Calculated properties

TiNbVW intermetallic (F-43m) (pressurized to 4.5 GPa) was studied in PBEsol, where its density of states within about 0.2 eV of the Fermi level equals 1.581 states/eV per atom and its mean Fermi velocity equals 4.018 10⁵ m/s.
Within LDA, the nickel gallium oxide NiGaO₃ (P6₃/mmc) (-1% (11-20) biaxial strain) is found to have a density of states within about 0.2 eV of the Fermi level of 0.261 states/eV per atom, a spin polarisation near the Fermi level of 96.62 % and a largest spin moment on one atom of 0.724 μB.
Within LDA, the tantalum gallium silicide Ta₆GaSi (Pm-3) is found to have a density of states within about 0.2 eV of the Fermi level of 1.207 states/eV per atom.
the hafnium zirconium ruthenium nitride HfZrRuN₃ (P3m1) was studied in r2SCAN, where its density of states within about 0.2 eV of the Fermi level equals 0.343 states/eV per atom, its Drude plasma energy (mean over directions) equals 4.726 eV, its Drude plasma energy (in the basal plane) equals 4.653 eV, its Drude plasma energy (along c) equals 4.870 eV, its resistivity times mean free path, ρλ (mean over directions) equals 12.10 10⁻¹⁶ Ω m² and its resistivity times mean free path, ρλ (in the basal plane) equals 12.91 10⁻¹⁶ Ω m².
the gold indium antimonide Au₃InSb (P-6m2) was studied in vdW-DF3-opt1, where its density of states within about 0.2 eV of the Fermi level equals 0.492 states/eV per atom.
Mo₃Rh₂Ni intermetallic (P-6m2) was studied in OFR2, where its density of states within about 0.2 eV of the Fermi level equals 0.934 states/eV per atom.
Pd₂CuSn₄ intermetallic (R-3m) was studied in HSE06 (remark: doubtful), where its density of states within about 0.2 eV of the Fermi level equals 0.292 states/eV per atom.
Within revTPSS, B₄N₂PAs (P3m1) (sheared by +0.75% between the [11-20] and [0001] axes) is found to have a density of states within about 0.2 eV of the Fermi level of 0.072 states/eV per atom.
Within HSE06, the scandium titanium niobium germanide Sc₂TiNbGe₂ (P-4m2) is found to have a density of states within about 0.2 eV of the Fermi level of 0.513 states/eV per atom.
Within HSE03, MgMnCo₂ intermetallic (P4/mmm) (-0.75% (001) biaxial strain) (remark: doubtful: it relaxed to a cell whose proportions differ from the given one's by over 8%) is found to have a density of states within about 0.2 eV of the Fermi level of 0.448 states/eV per atom, a spin polarisation near the Fermi level of -33.17 %, a largest spin moment on one atom of 4.101 μB, an energy relative to the unstrained cell of 0.512 meV/atom and a mean in-plane stress, positive in tension of -0.848 GPa.
the zirconium sulfide Zr₂S (P6₃/mmc) (uniaxially strained by -0.75% along [0001]) was studied in LDA, where its density of states within about 0.2 eV of the Fermi level equals 0.401 states/eV per atom, its energy relative to the unstrained cell equals 0.628 meV/atom and its uniaxial stress, positive in tension equals -1.690 GPa.
HfRuCoAl intermetallic (F-43m) was studied in r2SCAN+SOC, where its density of states within about 0.2 eV of the Fermi level equals 0.063 states/eV per atom.